First-principles data

Sn2SiC (R3m), (11-20) surface, 5.8 Å film | DFT-LDA | nearest-neighbor distance averaged over all atoms: 2.093 Å | vertical distance between the film's topmost and bottommost nuclei: 4.942 Å | minimum atomic pair distance r_min: 1.754 Å